Simulation summary

- Zn2Sn2Sb3P in #5: r²SCAN + spin-orbit coupling (remark: The undoped crystal's own electrons and holes change the coefficient by 10 μV/K or more up to 10¹⁹ per cm³ at 600 K and up to 10¹⁹ at 900 K, and the second set's often at heavier doping and lower temperature too. Those values, of which some even have their sign reversed, hang on the gap, and on giving electrons and holes the same relaxation time. r2SCAN usually makes a gap too narrow. HSE06 gives these bands a gap of 0.55 eV) intrinsic thermopower at 300 K with a scattering rate proportional to the density of states -194 μV K⁻¹
- Cu2ZrTeSeS in #12: HSE06 + spin-orbit coupling intrinsic thermopower at 300 K with a scattering rate proportional to the density of states 905 μV K⁻¹
- Be2Sn2AsP3 in #5: HSE06 + spin-orbit coupling intrinsic thermopower at 900 K with a scattering rate proportional to the density of states 247 μV K⁻¹
- As8Te9 in #166: HSE06 + spin-orbit coupling intrinsic thermopower at 900 K with a scattering rate proportional to the density of states -9 μV K⁻¹
- Ge3As2Te6 in #160: HSE06 + spin-orbit coupling intrinsic thermopower at 300 K with a scattering rate proportional to the density of states 31 μV K⁻¹
- Zr6O11 in #25: r²SCAN + spin-orbit coupling (remark: The undoped crystal's own electrons and holes change the coefficient by 10 μV/K or more up to 10¹⁸ per cm³ at 600 K and up to 10¹⁹ at 900 K, and the second set's often at heavier doping and lower temperature too. Those values hang on the gap, and on giving electrons and holes the same relaxation time. r2SCAN usually makes a gap too narrow. HSE06 gives these bands a gap of 1.15 eV) intrinsic thermopower at 300 K with a scattering rate proportional to the density of states 254 μV K⁻¹
- La3Ge3Cl2 in #12: HSE06 + spin-orbit coupling intrinsic thermopower at 300 K with a scattering rate proportional to the density of states -8 μV K⁻¹
- TlHoSe2 in #166: hybrid DFT (HSE06) intrinsic thermopower at 900 K with a scattering rate proportional to the density of states 912 μV K⁻¹